Q: What does r2SCAN shifted to the HSE06 gap give for RuAsP in Pmn2_1?
A: The theoretical blueshift of the absorption onset from the bandgap is 0.68 eV, the direct optical absorption onset E_onset at 10 μm⁻¹ is 2.08 eV, the coefficient of direct absorption for 589 nm light is 12 per μm and the ideal PCE at 0.5 μm absorber thickness (direct transitions only) is 14.5 %.

Q: What does r2SCAN shifted to the HSE06 gap give for RbCr2RhO8 in C2/m?
A: The theoretical blueshift of the absorption onset from the bandgap is 0.23 eV, the direct optical absorption onset E_onset at 10 μm⁻¹ is 2.40 eV, the coefficient of direct absorption for 589 nm light is 0.00 per μm and the ideal PCE at 0.5 μm absorber thickness (direct transitions only) is 13.6 %.

Task: estimate the r2SCAN+rVV10 shifted to the HSE06 gap result for MgHgCd2S4 in I-42m.
Answer: theoretical blueshift of the absorption onset from the bandgap 0.03 eV, direct optical absorption onset E_onset at 10 μm⁻¹ 3.32 eV, coefficient of direct absorption for 589 nm light 0.00 per μm and ideal PCE at 0.5 μm absorber thickness (direct transitions only) 17.2 %

Q: What does r2SCAN+rVV10 shifted to the HSE06 gap give for Tl3Hg2Cl7 in I4/mmm?
A: The theoretical blueshift of the absorption onset from the bandgap is 0.84 eV, the direct optical absorption onset E_onset at 10 μm⁻¹ is 3.56 eV, the coefficient of direct absorption for 589 nm light is 0.00 per μm and the ideal PCE at 0.5 μm absorber thickness (direct transitions only) is 7.7 %.